Task: estimate the DFT-HSE06 result for Nb3Au2 intermetallic [I4/mmm].
Answer: calculated energy gap 0.00 eV

Task: estimate the r²SCAN+D3(BJ)-ATM result for K2ZnSiS4 [I-4] (remark: doubtful: it includes the strain energy of another functional's geometry).
Answer: enthalpy of formation -1.25 eV atom⁻¹